Calculated properties

We ran PBEsol on ordered LaP0.5Sb0.5 (P4/mmm, tetragonal) (remark: without LO-TO splitting) and found that its highest zone-center phonon frequency is 168 cm⁻¹.
We ran MS-B86bl on V3TaP2 (I4mm, tetragonal) and found that its volume is 13.4 Å³ per atom.
We ran PBEsol on In2SbAs (P-4m2) and found that its formation energy is -0.11 eV per atom.
When Pd2Si3 (P6_3/mmc, hexagonal) (uniaxial strain ε = +2.4% along [0001]) is calculated with HSE06, the density of states within about 0.2 eV of the Fermi level is 0.226 states/eV per atom.
When LiSc2O3H (Immm) is calculated with PBEsol, the volume is 8.5 Å³ per atom.
When Ba2SrS3 (P-3m1) is calculated with optB88-vdW, the calculated smallest direct gap is 2.437 eV.
When Hg2MgTe3 (Cmc2_1, orthorhombic) is calculated with CAM-B3LYP, the volume is 34.9 Å³ per atom.
We ran r²SCAN+SOC on BiSc4Sb3Se4 (I4mm, tetragonal) and found that its density of states within about 0.4 eV of the Fermi level is 0.451 states/eV per atom.
We ran r2SCAN on B3PAsSb (Imm2, orthorhombic) (remark: without LO-TO splitting) and found that its highest zone-center phonon frequency is 731 cm⁻¹.
When Pb2Sr6SO (Fm-3m, cubic) is calculated with MACE-MPA-0+D3(BJ) (machine-learned potential), the shear modulus (Hill average) is 23.48 GPa, the Young's modulus (Hill average) is 57.36 GPa, the highest zone-centre vibration of the computed cell is 266.2 cm⁻¹, the Poisson's ratio (Hill average) is 0.221, the longitudinal speed of sound in a polycrystal is 3.484 km/s and the transverse speed of sound in a polycrystal is 2.084 km/s.
We ran HLE16 on Y3Se2SF3 (R32, rhombohedral) and found that its mean electronic relative permittivity is 5.776 and its long-wavelength refractive index (mean over directions) is 2.403.
When CrB-type CaSi (Cmcm, orthorhombic) (uniaxial strain ε = -2% along [100]) is calculated with HSE06, the calculated band gap is 0.00 eV.
When CuCdSb2 (Amm2, orthorhombic) is calculated with r²SCAN+SOC, the density of states within about 0.2 eV of the Fermi level is 0.324 states/eV per atom and the mean Fermi velocity is 9.990 10⁵ m/s.
When CrNb2Ti (P4/mmm, tetragonal) is calculated with r2SCAN, the density is 7.361 g/cm³, the mean distance to the nearest neighbour is 2.714 Å, the lattice constant a is 3.109 Å, the lattice constant c is 6.669 Å and the mean distance from the Nb site to its 13 nearest neighbours is 2.888 Å.
We ran r²SCAN0 on ZnLiKSe2 (I-4m2, tetragonal) and found that its calculated band gap is 3.87 eV.
When Cu2V3 (I4/mmm, tetragonal) (P = 3 GPa) is calculated with HISS, the density of states within about 0.2 eV of the Fermi level is 0.476 states/eV per atom.